First-principles data

crystal & case & method & remark & Hf 4f7/2 core-level shift with respect to the substrate line [eV] & initial-state component of the Hf 4f7/2 binding energy shift with respect to the substrate line [eV] & core-hole screening contribution to the Hf 4f7/2 BE shift relative to the substrate signal [eV] \\
\hline
amorphous HfO2 with a surface fluorine density of 6.7 nm⁻² & surface Hf atom (bonded to 6 O, and to F of the adsorbate; 3.8 Å below the adsorbate-free surface's top heavy atom; one of 2 alike) beside reacted NF3 (split into NO (with O from the slab, with no bond to the surface) and 3 × F (on Hf)), surface coverage 0.84 nm⁻² & r²SCAN ΔSCF on r²SCAN+rVV10 geometries & its lab check passed, but had no case like this; one small patch, and a learned potential made the glass; the surface is metastable, as it has a lower form; other products may be lower; less sure for a transition metal in a compound & 0.59 & 0.52 & 0.07 \\